{"compound": "zero-bias MIM junction of FE HfO₂(001) (Pca2_1) with V(110) on both sides", "system": "8-cation-plane slab, vanadium in the bcc structure strained in plane to fit the ferroelectric, abrupt interfaces, no domain walls, polarization taken relative to the cubic CaF2-type phase", "method": "LDA on r2SCAN+rVV10 geometries", "remark": "the same calculation in r2SCAN+rVV10 missed its lab check; includes any change in the interface's bonding", "ΔΦB for electrons (P away from electrode − P toward electrode) [eV]": 0.20}